Simulation summary

[ωB97M-V//r2SCAN+rVV10] a-SiO₂ (4.1 OH/nm²), reaction [C2H2N3]* + Mo(CO)6 → [C2H2N3]Mo(CO)5* + CO at a full inhibitor layer of 1,2,4-triazole (bound by triazole + OH* → C2H2N3* + H2O; 3.4 per nm²), less one molecule per cell,, 1.45 nm² supercell (remark: not checked against measurements; from a constrained structure, not a true saddle; one patch of a glass that a learned potential made; the slab has a lower form): transition-state level, with the zero of energy at the separated reactants = 0.74 eV, surface reaction barrier starting from the adsorbed state = 1.49 eV